Simulation summary

Q: What does AM05 give for BaAg₂HfSeS₃ (space group P1)?
A: The excess enthalpy over a mechanical mixture of I222 BaAg₂HfSe₄ and I222 BaAg₂HfS₄ is 1.804 meV/atom.

Q: What does AM05 give for BaAg2HfSe2S2 (space group C2)?
A: The excess enthalpy over a mechanical mixture of I222 BaAg₂HfSe₄ and I222 BaAg₂HfS₄ is 3.952 meV/atom.